{"formula": "gas-phase reaction NiCl2(PH3) → NiCl2 + PH3", "xc": "a collision-limit estimate on r2SCAN-D4//PBE0-D3(BJ)", "remark": "not checked against measurements; a ground state's spin is unsure", "upper-limit estimate of log10(k∞ / s⁻¹) at T = 200 °C": 6.1, "upper-limit estimate of log10(k∞ / s⁻¹) at T = 300 °C": 7.8, "upper-limit estimate of log10(k∞ / s⁻¹) at T = 400 °C": 8.9}
{"formula": "a-In–Ga–Zn–O with cation ratio In:Ga:Zn = 1:4:1", "case": "In atom (bonded to 5 O; 3.92 Å from the defect) at interstitial H (charge +1; as a hydroxyl; nearest metals Ga at 2.4 Å, Ga at 2.5 Å, Ga at 2.6 Å, Ga at 2.6 Å and In at 2.7 Å)", "xc": "LAK on r2SCAN geometries", "remark": "such values missed their lab check, which had only other elements; a learned potential made the glass", "QCC C_Q for In-115 [MHz]": -279}
{"formula": "bare molybdenum(110)", "case": "reaction Mo(cht)(CO)3 → Mo(cht)(CO)3* (between the inhibitors; Mo(cht)(CO)3 = tricarbonyl(cycloheptatriene)molybdenum) at a full inhibitor layer of ethanol (bound by EtOH → C2H5O* + ½ H2; 5.9 per nm²), less one molecule per cell,, 1.54 nm² cell", "xc": "r2SCAN+rVV10", "remark": "not checked against measurements; the inhibitors move aside, over an unknown barrier; the reference layer relaxed to a lower form", "reaction energy with the products still adsorbed, referenced to the separated reactants [eV]": -4.34}
{"formula": "unsupported 6-cation-layer ZrO₂ (100) slab cleaved from the antipolar Pbca phase", "case": "indexed on a 10.1 × 5.3 × 5.1 Å cell, with 1 H2O taken up on each face per 27 Å² cell", "xc": "one-shot HSE06 on r2SCAN+rVV10 orbitals and geometries", "remark": "not checked against measurements; sensitive to the arrangement of H; the k-mesh can miss a band edge", "ionization energy averaged over both surfaces [eV]": 7.63, "χ (mean of both faces) [eV]": 2.11, "calculated energy band gap (counting any surface states) [eV]": 5.5}
{"formula": "amorphous InGaO_x (In/Ga = 1/1)", "case": "O atom (bonded to 2 In and 1 Ga; 3.29 Å from the defect) at an O vacancy holding two H (charge +2; as one H on metal and a hydroxyl; the missing O was bonded to 2 In and 1 Ga; nearest metals Ga at 1.9 Å, In at 2.3 Å, In at 2.3 Å, Ga at 3.6 Å and In at 3.7 Å)", "xc": "r²SCAN", "remark": "such values missed their lab check; a learned potential made the glass", "¹⁷O quadrupolar coupling constant C_Q [MHz]": 3.85, "quadrupolar asymmetry parameter ηQ": 0.54}
{"formula": "polar Pca2₁ HfO₂ containing Al on 6.25% of cation sites together with compensating O-site vacancies on 1.56% of O sites", "case": "(001) film at -2% biaxial strain, one quasi-random Hf30Al2O63 cell, uniform polarization reversal with the polar and spacer layers swapping roles", "xc": "r2SCAN+rVV10", "volume per cation site (TS) [Å³]": 31.94, "calculated energy band gap (at the transition state) [eV]": 4.4}
{"formula": "silicon", "case": "Ge–vacancy pair, charge +1, spin 1/2, about Cs symmetry, nucleus: Si with 4 Si at 2.35 to 2.36 Å, 3.84 Å from the atom with the most spin, mean of 2 alike", "xc": "HSE06", "remark": "sensitive to the k-mesh", "net unpaired spin inside the atomic Voronoi polyhedron [electrons]": 0.036, "l = 0 projected spin population in the atom's PAW sphere [electrons]": 0.003, "p-orbital spin population in the atom's PAW sphere [electrons]": 0.013, "d-orbital spin population in the atom's PAW sphere [electrons]": 0.001}
{"formula": "monoclinic HfO2", "sg": "P21/c", "case": "F on O's site next to Si on Hf's site, in its lowest form at each charge", "xc": "r²SCAN", "remark": "not checked against measurements", "relaxation volume of the defect with charge +1, electron chemical potential at the VBM [Å³]": -2.7, "relaxation volume for q = +1, EF at the CBM [Å³]": -1.9, "change in formation energy per unit tensile biaxial strain in the (001) plane for charge state +1 with the Fermi level at the valence band maximum [meV/%]": 187, "dE_f/dε (uniaxial stress ∥ [100], tensile ε > 0, q = +1, EF = E_VBM) [meV/%]": 63}
{"formula": "amorphous InGaZnO4", "case": "O atom (bonded to 2 In, 1 Ga and 1 Zn; 3.05 Å from the defect) at an O vacancy (charge +2; the missing O was bonded to 2 In and 1 Zn; nearest metals In at 2.2 Å, Ga at 2.4 Å, Zn at 2.7 Å, Ga at 3.0 Å and In at 3.0 Å)", "xc": "r²SCAN", "remark": "not checked against measurements; a learned potential made the glass; without the cell's charged background, about 0.2 eV higher per unit of positive charge; with the core hole its sign may differ", "O 1s BE shift (initial state only) vs. mean O BE of the defect-free film [eV]": 0.06, "O 1s BE shift (initial state only, same atom, defective minus pristine) [eV]": -0.11}
{"formula": "amorphous GaZnO_x (Ga/Zn = 1/1)", "case": "Ga atom (bonded to 4 O; 3.78 Å from the defect) at an O vacancy (charge +2; the missing O was bonded to 2 Ga and 1 Zn; nearest metals Zn at 2.7 Å, Ga at 2.7 Å, Ga at 3.1 Å, Zn at 3.7 Å and Ga at 3.8 Å)", "xc": "LAK on r2SCAN geometries", "remark": "such values missed their lab check; a learned potential made the glass", "⁷¹Ga quadrupole coupling constant (C_Q) [MHz]": -13.3}
{"formula": "amorphous SiO₂ with 4.1 OH/nm²", "case": "band of the O-H stretch of hydrogen-bonded OH bonded to Si (one mode per cell) at the reacting site after the step O-H* + O-SiMe2(NMe2)* → (O)2SiMe2* + HNMe2 (earlier: SiMe2(NMe2)2 binds at O-H and loses NMe2 as HNMe2), 1.5 nm² cell", "xc": "r2SCAN+rVV10", "remark": "such values missed their lab check in r2SCAN+rVV10; one small patch, and a learned potential made the glass; the product may have lower forms; rough for a hydrogen-bonded group", "band position with Morse anharmonic correction [cm-1]": 3333}
{"formula": "gas-phase reaction AlMe2(OEt) → AlMe(OEt) + Me", "xc": "ωB97M-V//PBE0-D3(BJ)", "remark": "not checked against measurements", "enthalpy of bond dissociation at 298 K [kJ/mol]": 356.2, "reaction free energy at 298 K and 1 bar [kJ/mol]": 311, "reaction free energy at 500 K and 1 bar [kJ/mol]": 280, "reaction free energy at 700 K and 1 bar [kJ/mol]": 248}